Calculations on NbMo2Si6 (space group C222) ((001) biaxial strain, ε = -2%) with HSE06 yield a V/N of 13.1 Å³/atom.
With SG4, we obtain for SrCaLa2Cu (space group P4/mmm) an electronic DOS in a window of about ±0.2 eV centered on the Fermi energy of 1.685 states/eV per atom.